Simulation summary

compound  system  theory  remark  adsorption energy of the intact molecule, negative when bound [eV]
amorphous Al₂O₃ with 7.2 OH/nm²  trimethylgallium adsorbed, slab cell with a surface area of 1.11 nm²  HSE06-D3(BJ)//r2SCAN+rVV10  not checked against measurements; includes a surface proton's move; one patch of a glass that a learned potential made; the slab has a lower form  -1.38